According to B3LYP-D4/C-PCM with no outer waters, aqueous [VCl(OH)2(H2O)3] (octahedral, triplet) has an internuclear distance of the V–Cl bond of 2.420 Å, a V–OH distance of 1.874 Å, a shortest vanadium–water bond length of 2.155 Å and a longest V–O(H2O) bond of 2.207 Å.